Simulation summary

amorphous InGaZnO4, In atom (neighbours O at 2.07, 2.08, 2.10, 2.14 and 2.26 Å; nearest metal Zn at 2.96 Å; 5.43 Å from the defect) at an O vacancy holding one H (charge 0; as H on metal; the missing O was bonded to 1 In and 3 Zn; nearest metals Zn at 1.7 Å, Zn at 1.9 Å, Zn at 2.6 Å, In at 2.7 Å and Ga at 3.2 Å) | HSE06 on r²SCAN geometries (remark: a learned potential made the glass; this form is never the stable one in HSE06) | net s spin on the atom (in its PAW sphere) 0.004 electrons | net p spin on the atom (in its PAW sphere) 0.001 electrons | net d spin on the atom (in its PAW sphere) 0.000 electrons